crystal	symmetry	system	theory	result	experimental value
scheelite-type CaMoO4	I41/a	at 6 GPa	HSE06	lattice parameter a 5.148 Å; cell parameter along the c axis 11.15 Å; volumetric mass density 4.496 g/cc; average nearest-neighbor distance ⟨d_NN⟩ 1.866 Å; min. O–1NN distance 1.760 Å; longest O–neighbour distance in the first coordination sphere 1.760 Å	CaMoO4 (I41/a) at ambient pressure: a = 5.23, c = 11.44 Å, density 4.35 g/cm³
monoclinic SnZnCu2S3Se	Cc	-	r2SCAN	average distance from the Zn site to its 4 nearest neighbors 2.396 Å	-